{"compound": "bare TiN(100) versus amorphous SiO2 with 4.1 OH per nm²", "system": "initial uptake of bis(N,N'-diisopropylacetamidinato)manganese with no inhibitor, precursor at 10 Pa", "method": "transition-state theory on rev-vdW-DF2//r2SCAN+rVV10 (no better than guessing on published processes)", "remark": "this method missed its lab check on sticking probabilities; first steps on ideal surfaces, not a film's selectivity; one patch of a glass that a learned potential made; the slab has a lower form; this approach missed its lab check on selectivity; uptake on SiO2 may be too high; uptake on TiN(100) may be too high", "log10(rate on TiN(100) / rate on SiO₂) at 150 °C": 0.0, "log10(rate on TiN(100) / rate on SiO₂) at 250 °C": 0.0}